{"compound": "amorphous InGaZnO4 quenched at 3 K/ps", "system": "10 O atoms (those within 4 Å of the defect) at interstitial H (charge -1; as H on metal; nearest metals Zn at 1.6 Å, In at 1.8 Å, In at 3.4 Å, In at 3.4 Å and Zn at 3.4 Å)", "method": "r2SCAN", "remark": "not checked against measurements; a learned potential made the glass; usually not the lowest form at this charge; includes a lasting rearrangement of the glass; without the cell's charged background, about 0.2 eV higher per unit of positive charge", "mean initial-state O 1s binding-energy shift (relative to the same atoms without the defect) [eV]": -0.10}